a photovoltaic cell's simulation (drift-diffusion, with HSE06's gap and AMSET on r²SCAN's bands) gives InGa3N4 (indium gallium nitride) [Cm, #8] a cell efficiency under the laser at 520 nm of 64.6 %, a fill factor under the laser at 520 nm of 87 %, a short-circuit current per watt under the laser at 520 nm of 410 mA/W and an open-circuit voltage under the laser at 520 nm of 1.81 V.
a photovoltaic cell's simulation (drift-diffusion, with G0W0's gap and AMSET on r²SCAN's bands) predicts that wurtzite zinc(II) selenide (light: 520, lifetime: 1, gap: G0W0, bands: semilocal) has a cell efficiency under the laser at 520 nm of 0.00 %.
a photovoltaic cell's simulation (drift-diffusion from r²SCAN and HSE06, with an input set by hand) predicts that Li2AgAsS4 [I-4] (light: 520, lifetime: 1, gap: HSE06, bands: semilocal, shift: -0.45) (remark: with an input set by hand) has a cell efficiency under the laser at 520 nm of 35.9 %, an open-circuit voltage under the laser at 520 nm of 1.60 V, a short-circuit current per watt under the laser at 520 nm of 340 mA/W and a fill factor under the laser at 520 nm of 66 %.
a photovoltaic cell's simulation (drift-diffusion, with HSE06's gap and AMSET on r²SCAN's bands) predicts that MgZn4Te5 (magnesium zinc telluride) [R3m, #160] (light: 520, lifetime: 1, gap: HSE06, bands: semilocal) has a cell efficiency under the laser at 520 nm of 59.3 %, an open-circuit voltage under the laser at 520 nm of 1.75 V and a short-circuit current per watt under the laser at 520 nm of 395 mA/W.